DFT results

r2SCAN with independent particles and HSE06's gap, at 589 nm run on Mg2Ti3O8 (magnesium titanium oxide) (Pmn21), gap: HSE06, wavelength: 589, thickness: 500 finished: refractive index n at 589 nm (below the direct band gap) = 2.14, Δn at 589 nm (for hν < direct E_g) = 0.212
r2SCAN meta-GGA run on ordered Mg0.5Zn0.5O (P3m1) finished: shear modulus = 46 GPa, modulus of elasticity = 125 GPa
r2SCAN+U run on NiCoO2 (P4/mmm), temperature: 300, grain: 20 finished: r2SCAN+U BTE 4ph share of heat-carrying phonon scattering at T = 300 K = 7.6 %, Λ_50 (r2SCAN+U phonon BTE, 300 K) = 70.9 nm
r2SCAN+rVV10 run on HfZrCl8 (P2) finished: calculated band gap = 3.95 eV
r2SCAN meta-GGA run on Li3Mg2Si5 (lithium magnesium silicide) (P4/mmm) finished: width of the spectral range with hyperbolic behavior = 0.57 eV, CIELAB chroma = 4, perceptual lightness L* = 81, a* = -4, yellowness (b*) = 1, smallest eigenvalue of the plasma frequency tensor = 4.62 eV
r2SCAN meta-GGA run on GeSi4Se4S2 (I-4m2) finished: calculated band gap = 1.67 eV
r2SCAN meta-GGA run on Bi3SnO7 (bismuth tin oxide) (C2221) finished: E_form = -1.35 eV per atom
r2SCAN meta-GGA run on Y8Pt8O27 (yttrium platinum oxide) (Cm) finished: mass density = 8.56 g/cm³, decomposition energy ΔE_d (compound minus competing phases) = 39 meV per atom, cohesive energy = 5.84 eV per atom
the Boltzmann equation for a metal (on r2SCAN's electron-phonon coupling, with PBEsol's spin-orbit correction) run on Co3SnGe2 (P6/mmm), spin-orbit: if heavy finished: phonon-limited electrical resistivity at 300 K = 9.13 μΩ-cm, ρ_ph(300 K) along the best-conducting direction (r2SCAN, SOC-corrected where applicable) = 3.42 μΩ-cm, ratio of worst-direction to best-direction resistivity in r2SCAN, after any SOC correction = 16.34, electron MFP at 300 K (r²SCAN, incl. SOC correction if any) = 12.2 nm, Drude momentum relaxation time of electrons at 300 K in r2SCAN, with any spin-orbit coupling correction included = 21.1 fs, r2SCAN square-wire resistivity ρ (w = 8 nm, T = 300 K, any SOC correction included) = 5.3 μΩ-cm
r2SCAN meta-GGA run on Ga2BaNa2O2N2 (P42/m) finished: shear modulus = 52 GPa, modulus of elasticity = 131 GPa
r2SCAN meta-GGA run on CaYTe2 (calcium yttrium telluride) (P-3m1) finished: signed spin polarisation of the current (majority +, minority −) = 0.00 %, minimum plasma energy ħω_p over all directions = 0.64 eV, largest principal value of the plasma frequency tensor = 3.88 eV, electron mean free path–resistivity product λρ_0 = 32.2 10⁻¹⁶ Ω m², ρλ along the best axis = 21.8 10⁻¹⁶ Ω m², product of bulk resistivity and mean free path along the least favourable axis = 643.6 10⁻¹⁶ Ω m²
r2SCANh run on NaAuGa2S4 (sodium gold gallium sulfide) (Cm) finished: magnetic moment = 0.00 μB/atom
r2SCAN+rVV10, from the Fermi surface run on Na-Au-Ga compound NaAu4Ga2 (P21/c) finished: ⟨ħω_p⟩ = 3.77 eV
Boltzmann equation in r2SCAN+U+rVV10 run on MoOF3 (Cm) (remark: without scattering by spins) finished: minimum over directions of the lattice thermal conductivity κ_l at 300 K from Boltzmann transport using r2SCAN with a Hubbard U correction = 1.34 W/(m K), κ_L,max/κ_L,min at 300 K from the r²SCAN+U phonon BTE = 4.71, average lattice thermal conductivity at 300 K (dispersion-corrected r2SCAN+U) = 4.5 W/(m K)
Meep, on r2SCAN with the gap of HSE06 run on Al3Ga2SeI9 (P1) finished: polarization extinction ratio (PER) of the wire grid at 193 nm = 44.5 dB, 193 nm transmittance as a wire-grid polarizer = 27 %
r2SCAN+U run on Ag7Co7Au6Rh6O26 (R-3) finished: atomic volume = 11.8 A^3/atom
GGA-PBEsol run on La-Ru-Be compound LaRu2Be6 (Cmmm) finished: bulk elastic modulus = 121 GPa
HSE06 hybrid DFT run on Mg2AlTaO6 (magnesium aluminum tantalum oxide) (R3), temperature: 300 finished: c-axis lattice thermal conductivity at 300 K from the Boltzmann transport equation with HSE06 = 6.95 W/(m K)
HSE06 hybrid DFT run on CdAsP (P41212) finished: calculated band gap = 1.99 eV
r2SCANh run on Zn2Si5P4H4 (I-42d) finished: magnetic moment = 0.00 μB/atom
r2SCAN meta-GGA run on Ca-Rh-Sn compound CaRhSn2 (Cmcm), (010)-oriented surface finished: E_surf = 0.71 J/m2
r2SCANh run on PX-phase TiPbO3 finished: magnetic moment = 0.00 μB/atom
r2SCAN meta-GGA run on LiAgAl2Te4 (lithium silver aluminum telluride) (I-4) finished: ε_∞ (r2SCAN) = 6.55
r2SCAN meta-GGA run on ScNb5C6 (scandium niobium carbide) (P-3m1) finished: magnetic moment = 0.00 μB/atom
r2SCAN+rVV10 run on Mg4InGa3Sb4Se4 (Pm) finished: atomic volume = 28.1 A^3/atom
Boltzmann equation in r2SCAN+rVV10 run on sulvanite VCu3S4 (P-43m), temperature: 300 finished: average lattice thermal conductivity at 300 K (r2SCAN+rVV10) = 10.7 W/(m K), lowest directional κ_L at 300 K (r2SCAN, phonon BTE) = 10.75 W/(m K), r2SCAN Boltzmann-transport lattice thermal conductivity anisotropy (highest/lowest direction) at 300 K = 1.00, mean ratio of phonon line width to phonon frequency at 300 K (DFT-BTE, r2SCAN) = 1.40 %, fraction of the phonon thermal conductivity carried by interband tunneling at 300 K (r2SCAN BTE) = 1.00 %
r2SCAN meta-GGA run on ReTcB4 (rhenium technetium boride) (Pmm2) finished: bulk elastic modulus = 324 GPa
r2SCAN, of the electrons alone, at long wavelengths run on Lu2W3O12 (R-3c) finished: birefringence δ = 0.028, refraction index = 1.633
r2SCAN meta-GGA run on Sc4BS3 (I4/mmm) finished: magnetic moment = 0.00 μB/atom
r2SCAN, with independent particles run on half-Heusler RuZrTe, gap: own, wavelength: 365, period: 100, width: 30, height: 150 finished: Re(ñ) of the film at 365 nm = 3.97, film extinction coefficient at 365 nm = 2.83
r2SCAN meta-GGA run on Ca4Ti2Ta3N9 (calcium titanium tantalum nitride) (P2/m) finished: bulk elastic modulus = 215 GPa
HSE06 hybrid DFT run on beta-TaON (P21/c) finished: calculated band gap = 3.15 eV; vs measured: band gap = 2.5 eV (approximate value)